## gaseous PdCp(NH2), name: amido(cyclopentadienyl)palladium
G0W0@ωB97X-D3(BJ)//ωB97X-D3(BJ) results
remark: not checked against measurements
binding energy of occupied level 1 counted down from the HOMO, degenerate levels counted once: 7.5 eV
binding energy of occupied level 2 counted down from the HOMO, degenerate levels counted once: 8.3 eV
binding energy of occupied level 3 counted down from the HOMO, degenerate levels counted once: 8.8 eV
binding energy of occupied level 4 counted down from the HOMO, degenerate levels counted once: 9.5 eV
binding energy of occupied level 5 counted down from the HOMO, degenerate levels counted once: 10.0 eV
binding energy of occupied level 6 counted down from the HOMO, degenerate levels counted once: 10.4 eV

## argutite (GeO₂), substitutional Ga on the Ge site neighboring substitutional Sb on the Ge site (Ga_Ge–Sb_Ge), charge state 0
DFT-r2SCAN results
remark: such values missed their lab check
initial-state O 1s core-level binding-energy shift relative to the perfect crystal, averaged over 2 atoms 1.3 Å from the defect center: -0.06 eV
initial-state O 1s core-level binding-energy shift relative to the perfect crystal, averaged over 2 atoms 2.4 Å from the defect center: -0.44 eV
initial-state O 1s core-level binding-energy shift relative to the perfect crystal, averaged over 2 atoms 2.5 Å from the defect center: 0.40 eV
oxygen 1s initial-state chemical shift in binding energy, referenced to the perfect lattice and averaged over the 2 atoms in the lower-valued of 2 distinct sets lying 3.2 Å from the centre of the defect: -0.55 eV
mean O 1s BE shift vs. defect-free bulk in the initial-state approximation (2 atoms 3.2 Å from the defect centre, higher-valued of 2 groups at this distance): 0.42 eV
initial-state O 1s core-level binding-energy shift relative to the perfect crystal, averaged over 2 atoms 3.7 Å from the defect center: 0.04 eV

## isolated slab with 6 metal-atom layers built from bulk ferroelectric Pca21 HfO₂ in the (001) orientation, polar axis along c, 1×2 supercell (52 Å²) with 2 OH⁻ adsorbed on the positive surface and 2 H⁺ on the negative surface, 2 Sm substituting for Hf and 1 oxygen vacancy, dopants in the outermost cation layer of the negative polar surface
one-shot HSE06 on r²SCAN+rVV10 orbitals and geometries results
remark: the same calculation in r2SCAN+rVV10 missed its lab check; the doped film is only metastable with the dopants in the middle; includes a rearrangement of a face with the dopants in the middle
Sm segregation energy relative to the central layer of the film, negative for favorable segregation: -0.429 eV per Sm

## sinoite (Si₂N₂O), substitutional Al on the Si site neighboring N on the O site (Al_Si–N_O), charge-state-specific ground-state geometry
DFT-HSE06 results
remark: not checked against measurements
relaxation volume in charge state 0: 10.3 Å3

## Ge(110), with one H on each top Ge atom, etch step (*Ge)(*GeH)Ge(OH)2 + H2O(g) + NH3(g) → (*Ge)Ge(OH)3 + *GeH2 + NH3(g) (H2O breaking the Ge-Ge chain bond, with NH3 as the proton's relay; once the site has reacted with 1 H2O), 1.36 nm² cell
r²SCAN+rVV10 results
Ge-O distance at the transition state (a bond that the reaction forms): 1.83 Å
N-H distance at the transition state (a bond that the reaction forms): 1.03 Å
Ge-H distance at the transition state (a bond that the reaction forms): 1.76 Å
oxygen–hydrogen separation in the transition state for the bond that breaks: 1.87 Å
nitrogen–hydrogen separation in the transition state for the bond that breaks: 1.39 Å
TS bond distance of the Ge–Ge bond cleaved in the reaction: 3.91 Å

## 4H-SiC substrate with its polar faces covered by nitrided SiO₂, Si atom (bonded to 1 F at 1.60 Å and 3 C at 1.88 Å; bonded to the added F; 0.8 Å into the 4H-SiC from the interface at the Si face (0001) of 4H-SiC) at a Si dangling bond (backed by three C) with added F (charge 0; at the interface at the Si face (0001) of 4H-SiC) in a stack
r²SCAN ΔSCF on HSE06 geometries results
remark: atoms' shifts narrowly missed their lab check; one small model of the interface; the frozen core made Si's shifts 12% too large in test molecules
ΔEB(Si 2p) relative to the same atom in the defect-free system: 0.89 eV

## HfSiO₄ (I4₁/amd), substitutional Y on the Hf site neighboring substitutional Y on the Hf site (Y_Hf–Y_Hf), charge-state-specific ground-state geometry
DFT-HSE06 results
remark: the pair may not be bound; the supercell may bias an open shell's anisotropy; not checked against measurements
ε(-1/-2) − E_VBM at ΔV/V = -1.5% (hydrostatic): 0.805 eV
ε(-1/-2) − E_VBM at ΔV/V = +1.5% (hydrostatic): 0.793 eV
defect level E(-1/-2) − Ev, (001) biaxial strain of -2%: 0.793 eV
defect level E(-1/-2) − Ev, (001) biaxial strain of +2%: 0.819 eV
CTL (-1/-2) from the valence band edge at -1% strain, [100] uniaxial loading, most favourable orientation: 0.806 eV
CTL (-1/-2) from the valence band edge at +1% strain, [100] uniaxial loading, most favourable orientation: 0.822 eV

## gallium zinc oxide (amorphous, 5 Ga per 1 Zn), Ga atom (bonded to 4 O; to 5 O without the defect; 2.71 Å from the defect) at interstitial H (charge -1; as H on metal; nearest metals Ga at 1.6 Å, Ga at 2.6 Å, Ga at 2.7 Å, Ga at 2.8 Å and Zn at 2.9 Å)
DFT-r2SCAN results
remark: such values missed their lab check; a learned potential made the glass; usually not the lowest form at this charge
C_Q (e²qQ/h) of ⁷¹Ga: 20.1 MHz
ηQ: 0.09

## Rh_3 on clean InP(110), putative ground state, reactive adsorption included
DFT-PBEsol results
remark: the same calculation in r2SCAN+rVV10 missed its lab check; an atom lies within the surface; it reacts with the surface, and a lower structure may well be missing
binding energy per atom relative to isolated adatoms (positive = bound): 0.72 eV
energy per metal atom referenced to the bulk phase of the metal: 0.09 eV

## Mo (Im3̄m), periodically ordered alloy containing 1 Pb_Mo per 16 Mo lattice sites, Mo₁₅Pb cell in Pm-3m, no net charge
DFT-r2SCAN results
remark: good to about 1 Å³
misfit volume per Pb solute atom with respect to the pure host: 6.6 Å3

## o-Hf₀.₅Zr₀.₅O₂(100)/a-Al₂O₃ heterostructure, O atom (bonded to 3 Al at 1.81 to 1.83 Å; 2.6 Å from the defect's centre; 2.3 Å into the amorphous Al2O3 from the interface) at an O vacancy (charge +2; at the interface) in a stack
HSE06 ΔSCF results
remark: atoms' shifts narrowly missed their lab check; one small model of the interface; the alloy is an ordered stand-in; includes this model's interface dipole
O 1s core-level binding-energy shift relative to the mean line inside the defect-free orthorhombic Hf₀.₅Zr₀.₅O₂: 1.38 eV

## aminated monoclinic HfO₂ (001), bearing 3.8 bridging NH₂ per nm² and 3.8 bridging OH per nm², etch step *Hf + *OH + HF(g) → *Hf-F + H2O(g) (HF turning OH into H2O), lateral cell area of 1.06 nm²
RPBE//r²SCAN+rVV10 results
remark: not checked against measurements; a higher saddle may lie on the way; other bonds change too; the path doesn't form the gaseous product; the surface is metastable, as it has a lower form
effective activation energy Ea,eff (largest uphill climb from any state to a later one, desorption included): 0.24 eV